Calculated properties

According to HSE06, a Si-site vacancy with H added, near the interface of SiO2 on the polar faces of 4H-SiC (in the 4H-SiC, 0.7 Å away from interface 1 with SiO2, Si face (0001)) (remark: one site in one model; not checked against measurements) has a H trapping energy relative to the H interstitial 7.0 Å into 4H-SiC (positive = bound), E_F = E_C of 4H-SiC of 3.25 eV.

According to r2SCAN + Landauer transport, H at the Σ7 (321) symmetric tilt boundary with a [-111] tilt axis in bcc tungsten (interstitial dopant, areal concentration 2.66×10¹⁸ m⁻²) (remark: this method missed its lab check on pure metals' clean boundaries; may not be converged) has an added area-specific resistance vs. the undoped boundary of -0.010 fΩ m², a RA of 1.16 fΩ m², a ⟨R⟩, average electron reflection probability of 49.1 % and a Landauer conductance per unit cross-sectional area of 0.4222 ×10¹⁵ S/m².

At the ωB97M-V/C-PCM//B3LYP-D4 level, the aqueous cleavage of the Si-O bond of Si(CH3)F2-OSiH3 (a cluster model of a low-k organosilicate) by water (helped by H3PO4) (3 further explicit waters, etchant at 1 mol/L, associative path) (remark: this method missed its lab check) shows a Gibbs free energy of the reactant complex relative to the separated reactants at 25 °C of 34.9 kJ/mol, a ΔG‡(TS1) vs. separated reactants (Si–O formation, 25 °C) of 57.9 kJ/mol, a free energy of intermediate 1 (adduct) at 25 °C with respect to the separated reactants of 54.7 kJ/mol, a relative Gibbs energy of the adduct INT2 (25 °C, separated reactants as zero) of 62.2 kJ/mol, a free energy of the third transition state (Si-O bond breaking with hydrogen transfer) with respect to the isolated reactants at 25 °C of 62.9 kJ/mol and a ΔG_PC relative to isolated reactants (T = 25 °C) of 42.4 kJ/mol.

According to rev-vdW-DF2, the band of the Si-O stretch of OH bonded to Si (mixed with the motion of the slab's own bonds; the higher in wavenumber of 2 such; 2 modes per cell) at the reacting site after the step O-HfCl3* + H2O → O-HfCl2(OH)* + HCl (earlier: HfCl4 binds at O-H and loses Cl as HCl) on α-cristobalite SiO2(101) with a single-silanol density of 4.9 nm⁻² (1.6 nm² surface cell) (remark: the product may have lower forms) has a mean bond length ⟨r⟩ of the stretching bonds of 1.627 Å.

At the r2SCAN level, a Zn atom (bonded to 5 O; to 4 O without the defect; 3.35 Å from the defect) at interstitial H (charge +1; as a hydroxyl; nearest metals Zn at 2.4 Å, Zn at 2.5 Å, Zn at 2.7 Å, In at 2.8 Å and Zn at 3.0 Å) in amorphous In-Zn mixed oxide with a molar In-to-Zn ratio of 1:3 (remark: such values missed their lab check; a learned potential made the glass) shows a zinc-67 quadrupolar coupling C_Q of -22.7 MHz and an asymmetry parameter η of the electric field gradient tensor of 0.61.

At the PBEsol on rescaled r2SCAN geometries level, a free-standing (110) nanofilm (thickness 0.61 nm) of AlMo3 in Pm-3n, No. 223 (7 atomic layers thick, terminated on each side by Mo 0.87 Å above the next Al plane before relaxation, current in the [1-10] direction at 300 K) (remark: not checked against measurements; functionals differ widely on its moments) shows a ballistic conductance per unit width at E − E_F = -0.2 eV of 3.99 G₀/nm, a ballistic conductance per unit width at E − E_F = -0.1 eV of 4.13 G₀/nm, a ballistic conductance per unit width at E − E_F = +0.1 eV of 4.30 G₀/nm and a ballistic conductance per unit width at E − E_F = +0.2 eV of 3.86 G₀/nm.

At the rev-vdW-DF2 level, EtCp adsorbed on Si-terminated NiSi2(111) precovered with 13.0 Si per nm² (1.15 nm² cell) (remark: this method missed its lab check on clean surfaces) shows a formation energy (reference species: CH4(g), H2(g)) of 6.05 eV and a change in adsorption energy relative to the clean surface (positive = weaker binding) of -0.10 eV.

According to r2SCAN, the silicon–vacancy complex (Si_Y–V_O) in bixbyite Y2O3 (charge +1, C1 symmetry, local vibrational mode: the highest of 3) (remark: its lab check passed, but had no case like this) has a change in harmonic wavenumber when the defect's silicon-28 atom is replaced by silicon-30 of -6.5 1/cm.

At the r2SCAN level, an O atom (bonded to 4 In; 3.42 Å from the defect) at an O vacancy (charge +2; the missing O was bonded to 3 In; nearest metals In at 2.0 Å, In at 2.1 Å, In at 2.2 Å, In at 3.4 Å and In at 3.6 Å) in glassy In2O3 (remark: not checked against measurements; a learned potential made the glass; without the cell's charged background, about 0.2 eV higher per unit of positive charge; with the core hole its sign may differ) shows a ΔE_B(O 1s, initial state) with respect to the pristine-film O average of 0.32 eV and an O 1s binding energy shift in the initial-state approximation, relative to the same atom without the defect of 0.17 eV.

At the r2SCAN+rVV10 with HSE06 band edges level, molybdenum on the antimony site (Mo_Sb) in orthorhombic Sb2S3 (4c Wyckoff site, 5 S neighbors, mean distance 2.70 Å) (remark: less sure for a partly filled d or f shell; a charge may not be stable) shows a triple donor level (2+/3+) above E_v of 0.51 eV, a triple donor level (2+/3+) below E_c of 1.32 eV, a double donor level (1+/2+) above E_v of 0.71 eV, a double donor level (1+/2+) below E_c of 1.11 eV, a donor level (0/1+) above E_v of 0.75 eV and a donor level (0/1+) below E_c of 1.08 eV.

At the ωB97M-V/C-PCM//B3LYP-D4 level, the Si–H bond of the SiGe model cluster SiH(GeH3)2–H oxidized by aqueous CH3C(O)OOH in the presence of HF (microsolvated by 3 additional waters, 1 M etchant with its components preassociated, oxidation in a single step) (remark: this method missed its lab check) shows a Gibbs free energy of the reactant complex relative to the separated reactants at 25 °C of 48.2 kJ/mol, a free energy of activation relative to isolated reactants at 25 °C for silicon–oxygen and hydrogen–oxygen bond formation with silicon–hydrogen and oxygen–oxygen bond cleavage and transfer of 4 H of 145.1 kJ/mol and a ΔG_PC relative to isolated reactants (T = 25 °C) of -389.8 kJ/mol.

At the level of a mean-field microkinetic model on rev-vdW-DF2 (worse than guessing on published processes), thermal ALD of HfN on Hf/N-terminated HfN(100) from HfCpCl3, then (CH3)2NNH2 (doses: 10 Pa for 2 s then 100 Pa for 10 s, with 5 s purges) (remark: this model missed its lab check; the model lacks some of a nitride's states, so a lack of growth may be false; growth from the precursor alone may be false; the model has no sink for the precursor's carbon, so any that stays limits growth; saturation is unsure, as dense layers rebuild the surface; no growth of HfN, with solid C favoured; that may be false, as this functional puts deposition too far uphill) shows a net growth per cycle (GPC) of Hf at 300 °C of 0.00 atoms/nm², a net growth per cycle (GPC) of N at 300 °C of 0.00 atoms/nm², a net growth per cycle (GPC) of Hf at 400 °C of 0.029 atoms/nm² and a net growth per cycle (GPC) of N at 400 °C of 0.039 atoms/nm².